orthorhombic LiNiMnO4 (No. 74) / r²SCAN+U shifted to the HSE06 gap / real part of the refractive index for E ∥ a at 589 nm: 2.66 / b-axis refractive index at 589 nm: 2.65 / c-axis refractive index at 589 nm: 2.52
monoclinic Tl3Cu3Ta2S8 (No. 5) / r²SCAN+rVV10 shifted to the HSE06 gap / principal refractive index at 589 nm (axis inclined 21° to c): 2.71 / principal refractive index at 589 nm (28° from a): 2.73 / b-axis refractive index at 589 nm: 2.85
monoclinic RbAgScCl5 (No. 15) / r²SCAN+rVV10 shifted to the HSE06 gap / principal refractive index at 589 nm (36° from a): 1.79 / principal refractive index at 589 nm (axis inclined 51° to c): 1.83 / b-axis refractive index at 589 nm: 1.84
Cs2UF8 (Imm2) / r²SCAN shifted to the HSE06 gap + spin-orbit coupling / real part of the refractive index for E ∥ a at 589 nm: 1.64 / b-axis refractive index at 589 nm: 1.66 / c-axis refractive index at 589 nm: 1.61
triclinic Rb2As2Se3S (No. 1) / r²SCAN+rVV10 shifted to the HSE06 gap / principal refractive index at 589 nm (axis inclined 30° to c): 2.16 / principal refractive index at 589 nm (35° from a): 2.58 / refractive index at 589 nm in a direction 13° from the b axis: 3.49
triclinic RaCuP2O7 (No. 2) / r²SCAN shifted to the HSE06 gap / b-axis refractive index at 589 nm: 1.64 / n(589 nm) nearly ⊥ ab: 1.69 / refractive index at 589 nm normal to the bc plane: 1.75
triclinic ordered LaSe1.75S0.25 (No. 1) / r²SCAN+rVV10 shifted to the HSE06 gap / n(589 nm) nearly ⊥ ab: 3.08 / refractive index at 589 nm in a direction 6° from the b axis: 4.25 / n (λ = 589 nm, E nearly ⊥ bc): 4.67
orthorhombic Lu3O4Br (No. 63) / r²SCAN shifted to the HSE06 gap / real part of the refractive index for E ∥ a at 589 nm: 2.00 / b-axis refractive index at 589 nm: 1.98 / c-axis refractive index at 589 nm: 1.99
monoclinic ThV2O6 (No. 12) / r²SCAN+U shifted to the HSE06 gap / principal refractive index at 589 nm (axis inclined 27° to c): 2.17 / b-axis refractive index at 589 nm: 2.26 / principal refractive index at 589 nm (29° from a): 2.57
monoclinic Li3YSc2Te6 (No. 12) / r²SCAN+rVV10 shifted to the HSE06 gap / index of refraction at 589 nm for light polarized perpendicular to the ab-plane: 3.14 / b-axis refractive index at 589 nm: 3.80 / real part of the refractive index for E ∥ a at 589 nm: 3.81
triclinic Ba11Ta6S26 (No. 1) / r²SCAN+rVV10 shifted to the HSE06 gap / principal refractive index at 589 nm (axis inclined 35° to c): 3.09 / refractive index at 589 nm in a direction 40° from the b axis: 3.13 / principal refractive index at 589 nm (36° from a): 3.15
tetragonal RbLiMnSe2 (No. 119) / r²SCAN+rVV10 shifted to the HSE06 gap / refractive index perpendicular to the c axis at 589 nm: 2.28 / c-axis refractive index at 589 nm: 2.16
trigonal PaPdGeH (No. 156) / r²SCAN shifted to the HSE06 gap + spin-orbit coupling / refractive index perpendicular to the c axis at 589 nm: 3.91 / c-axis refractive index at 589 nm: 3.52
tetragonal ScIn(PO4)2 (No. 119) / r²SCAN shifted to the HSE06 gap / refractive index perpendicular to the c axis at 589 nm: 1.79 / c-axis refractive index at 589 nm: 1.86
Cs3AcV2O8 (P-3m1) / r²SCAN shifted to the HSE06 gap / refractive index perpendicular to the c axis at 589 nm: 1.85 / c-axis refractive index at 589 nm: 1.88
triclinic K2Ni(H2P2O7)2·2H2O (No. 2) / r²SCAN+U shifted to the HSE06 gap / principal refractive index at 589 nm (44° from a): 1.52 / refractive index at 589 nm in a direction 50° from the b axis: 1.53 / principal refractive index at 589 nm (axis inclined 26° to c): 1.57